Computed values

1. MgAuIn(110) surface [F-43m], 4.5-Å-thick slab: HSE06 (remark: doubtful: it includes the strain energy of another functional's geometry) specific surface energy 0.80 J/m^2
2. Ir7Rh3(010) surface [C2/m], 7.6-Å-thick slab: LDA (remark: doubtful: it includes the strain energy of another functional's geometry) specific surface energy 3.82 J/m^2
3. YIrSn [Pnma], (001) surface, 4.0 Å film: r²SCAN specific surface energy 1.18 J/m^2
4. AlZrTaO6(100) surface [P42nm], 7.0-Å-thick slab: MS0 (remark: doubtful: it includes the strain energy of another functional's geometry) specific surface energy 1.24 J/m^2
5. Ba2Sr4Bi3O2 [I4/mmm], (101) surface, 14.9 Å film: r²SCAN specific surface energy 0.56 J/m^2
6. Sr2CuP2O8(001) surface [C2/m], 18.8-Å-thick slab: r²SCAN (remark: not the ground state) specific surface energy 0.43 J/m^2
7. ZrTa2Nb3(110) surface [P4/mmm], 7.0-Å-thick slab: r²SCAN specific surface energy 2.13 J/m^2
8. Sc3Mo4(101) surface [I4/mmm], 9.4-Å-thick slab: PBEsol specific surface energy 2.29 J/m^2
9. Ti3AlO(110) surface [Cmcm], 11.6-Å-thick slab: LDA (remark: doubtful: it includes the strain energy of another functional's geometry) specific surface energy 2.42 J/m^2
10. LaCo2Zn5(010) surface [Immm], 3.6-Å-thick slab: r2SCAN+rVV10 specific surface energy 1.50 J/m^2
11. CaBiO2I [I4mm], (100) surface, 8.0 Å film: HISS+SOC (remark: doubtful: it includes the strain energy of another functional's geometry) specific surface energy 0.49 J/m^2
12. Hf2CrN3 [Immm], (001) surface, 4.6 Å film: HSEsol (remark: doubtful: it includes the strain energy of another functional's geometry) specific surface energy 3.40 J/m^2
13. Cr4Fe [C2/m], (100) surface, 11.5 Å film: PBEsol specific surface energy 4.02 J/m^2
14. NaCl-type americium phosphide(001) surface, 16.8-Å-thick slab: PBEsol specific surface energy 0.92 J/m^2
15. Sc3Zr(11-20) surface [P-6m2], 8.1-Å-thick slab: HISS (remark: doubtful: it includes the strain energy of another functional's geometry) specific surface energy 1.41 J/m^2
16. Sc2SeS(11-20) surface [P63/mmc], 9.2-Å-thick slab: SevenNet-l3i5 (machine-learned potential) specific surface energy 0.85 J/m^2
17. Y7Pd2S2 [Imm2], (010) surface, 14.9 Å film: r2SCAN+SOC (remark: doubtful: it includes the strain energy of another functional's geometry) specific surface energy 1.44 J/m^2
18. Ti5IrGa2(100) surface [I4/mmm], 9.0-Å-thick slab: MS1 (remark: doubtful: it includes the strain energy of another functional's geometry) specific surface energy 1.95 J/m^2
19. CrCo5(010) surface [Amm2], 3.7-Å-thick slab: MACE-MPA-0 (machine-learned potential) specific surface energy 2.60 J/m^2
20. TaW3(010) surface [Immm], 4.5-Å-thick slab: optB86b-vdW (remark: doubtful: it includes the strain energy of another functional's geometry) specific surface energy 3.39 J/m^2
21. SrPtZn(11-20) surface [P-6m2], 4.3-Å-thick slab: HSE12s+SOC (remark: doubtful: it includes the strain energy of another functional's geometry) specific surface energy 0.73 J/m^2
22. Cr2Co(101) surface [I4/mmm], 9.4-Å-thick slab: HSE06 (remark: doubtful: it includes the strain energy of another functional's geometry) specific surface energy 3.62 J/m^2
23. In2AlSb3(010) surface [Imm2], 6.8-Å-thick slab: r²SCAN specific surface energy 0.50 J/m^2
24. CuGeAsSe(11-20) surface [R3m], 3.9-Å-thick slab: PET-OMat-S (machine-learned potential) specific surface energy 0.39 J/m^2
25. CaFeGe2O6(001) surface [C2/c], 7.8-Å-thick slab: PBEsol specific surface energy 0.86 J/m^2
26. La2Sc2Sb2P(100) surface [I4/mmm], 7.2-Å-thick slab: PET-OMat-S (machine-learned potential) specific surface energy 0.69 J/m^2
27. Ta4Co5 [I4/mmm], (100) surface, 16.0 Å film: SevenNet-0 (machine-learned potential) specific surface energy 2.86 J/m^2
28. CrIrNi(010) surface [P21/m], 4.2-Å-thick slab: TM (remark: doubtful: it includes the strain energy of another functional's geometry) specific surface energy 2.91 J/m^2
29. PtAu4Cu5 [P4/mmm], (110) surface, 7.9 Å film: EAM (force field) specific surface energy 1.51 J/m^2
30. Zr2PtSi2Ge(100) surface [Pmn21], 8.1-Å-thick slab: r2SCAN+SOC (remark: doubtful: it includes the strain energy of another functional's geometry) specific surface energy 1.59 J/m^2
31. Sc2Ru3In(100) surface [Cmmm], 4.4-Å-thick slab: r²SCAN specific surface energy 1.90 J/m^2
32. RuRh3(10-10) surface [P63/mmc], 9.3-Å-thick slab: r2SCAN+rVV10 (remark: doubtful: it includes the strain energy of another functional's geometry) specific surface energy 2.82 J/m^2